Simulation summary

When a Zn atom (bonded to 4 O; 3.28 Å from the defect) at interstitial H (charge +1; as a hydroxyl; nearest metals Ga at 2.4 Å, Ga at 2.5 Å, In at 2.5 Å, In at 2.6 Å and Zn at 3.3 Å) in am-InGaZnO$_{4}$ is calculated with LAK on r2SCAN geometries (remark: such values missed their lab check; a learned potential made the glass), the C_Q(⁶⁷Zn) is -20.5 MHz.